Simulation summary

Formula	Theory	Zero-field splitting D [MHz]	Rhombic splitting E [MHz]	Contact coupling a of ¹³C at C1 [MHz]	Dipolar coupling b of ¹³C at C1 [MHz]
NV⁻ in 3C-SiC at (−0.5, −0.5, −0.5)% strain	VASP (PBE)	1726	2.37	43.8	22.0